At the rev-vdW-DF2 level, the band of the bend of OH bonded to two Hf (the highest in wavenumber of 3 such; one mode per cell) at the reacting site after the step O-H* + HfBr4 → O-HfBr3* + HBr on hydroxylated m-HfO2(-111) with 2.3 terminal and 2.3 bridging OH groups per nm² (1.3 nm² surface cell) (remark: not checked against measurements; the product may have lower forms) shows a surface-normal component of the infrared intensity per cell of 0.5 km/mol.
According to PBEsol, the band of the rock of CH3 bonded to Si (mixed with the antisymmetric Si-C stretch of CH3 bonded to Si; the 2nd highest in wavenumber of 3 such; 2 modes per cell) at the reacting site after the step SiMe3(NMe2) → SiMe3* + NMe2* on Ru(0001) surface with a (2×2) overlayer of O in hcp hollows at 0.25 ML coverage (1.0 nm² surface cell) (remark: not checked against measurements; the product may have lower forms) has a surface-normal component of the infrared intensity per cell of 0.2 km/mol.
According to PBEsol, the band of the skeletal bend at O bonded to Al, C and two Mo (mixed with the rock of CH3 bonded to C; one mode per cell) at the reacting site after the step AlMe2(OiPr) → AlMe(OiPr)* + Me* on clean Mo(110) (1.1 nm² surface cell) (remark: not checked against measurements; the product may have lower forms) has a surface-normal component of the infrared intensity per cell of 1.4 km/mol.
At the r2SCAN+rVV10 level, the band of the symmetric C-H stretch of CH3 bonded to Al (one mode per cell) at the reacting site after the step AlMe3 → AlMe2* + Me* on clean Rh(111) (1.0 nm² surface cell) (remark: not checked against measurements; the product may have lower forms) shows a surface-normal component of the infrared intensity per cell of 5.7 km/mol.
According to r2SCAN+rVV10, the band of the N-C stretch of CH2 bonded to C and N (mixed with the N-C stretch of CH3 bonded to N; the higher in wavenumber of 2 such; one mode per cell) at the reacting site before the step N-Hf(NH2)(NEtMe)2* + NH3 → N-Hf(NH2)2(NEtMe)* + HNEtMe (earlier: Hf(NEtMe)4 binds at N-H and loses NEtMe as HNEtMe, then NH3 replaces the grafted group's NEtMe with NH2, releasing HNEtMe) on β-Si3N4(0001) functionalized with NH2 at 6.0/nm² and NH at 6.0/nm² (1.5 nm² surface cell) (remark: not checked against measurements) has a surface-normal component of the infrared intensity per cell of 11 km/mol.
According to r2SCAN+rVV10, the band of the bend of CH bonded to two C and Hf (mixed with the C-C stretch of CH bonded to two C and Hf; the 3rd highest in wavenumber of 5 such; 2 modes per cell) at the reacting site before the step O-Hf(C5H5)(OH)2* + H2O → O-Hf(OH)3* + CpH (earlier: HfCp(NMe2)3 binds at O-H and loses NMe2 as HNMe2, then H2O replaces the grafted group's NMe2 with OH, releasing HNMe2 (twice)) on α-cristobalite SiO2(101) surface with 4.9 single silanol groups per nm² (1.6 nm² surface cell) (remark: not checked against measurements) has a surface-normal component of the infrared intensity per cell of 6.4 km/mol.
At the rev-vdW-DF2 level, the band of the umbrella of CH3 bonded to N (4 modes per cell) at the reacting site after the step Hf(NEtMe)4 → Hf(NEtMe)3* + NEtMe* on bare Si(100), with buckled dimers (p(2×2)) (1.2 nm² cell) (remark: not checked against measurements; the product may have lower forms) shows a surface-normal component of the infrared intensity per cell of 1.0 km/mol.
According to PBEsol, the band of the Ir-O stretch of O bonded to Ir and Mo (one mode per cell) at the reacting site after the step MoOCl4 → MoOCl3* + Cl* on clean Ir(111) (1.0 nm² surface cell) (remark: not checked against measurements; the product may have lower forms) has a surface-normal component of the infrared intensity per cell of 5.0 km/mol.